Computed values

Within r2SCAN+U+rVV10, BiCu$_{2}$O$_{4}$ (I4$_{1}$/a, No. 88) (along: 6 3 1) is found to have an ideal tensile strength of 8.5 GPa and a tensile strain at the peak stress of 12 %.